With LDA, we obtain for SrYPd₂ (space group P4/mmm) a formation energy of -0.75 eV per atom.

Calculations on LuSc₄N₅ (space group R-3m) with r2SCAN yield a formation energy of -2.14 eV per atom.

With r2SCAN, we obtain for PdSi₃₉ (space group I-4) a formation energy of 0.03 eV per atom.

With r2SCAN, we obtain for ScVGe (space group I4/mmm) a formation energy of -0.65 eV per atom.